First-principles data

Q: What does r2SCAN give for an O atom (neighbours Ga at 1.92 Å (which has 4 O), Zn at 1.97 Å (4 O), Zn at 2.05 Å (4 O), Zn at 2.13 Å (3 O); 2.51 Å from the defect) at an O vacancy holding one H (charge -1; as H on metal; the missing O was bonded to 1 Ga and 3 Zn; nearest metals Ga at 1.6 Å, Zn at 1.8 Å, Zn at 2.1 Å, Zn at 2.7 Å and Ga at 3.2 Å) in amorphous Ga-Zn oxide (Ga:Zn = 1:5) (remark: such values missed their lab check; a learned potential made the glass; metals trap two of the electrons, and in HSE06 such forms are almost never as stable as charge +1)?
A: The C_Q(¹⁷O) is -2.54 MHz and the asymmetry ηQ of the quadrupole coupling tensor is 0.58.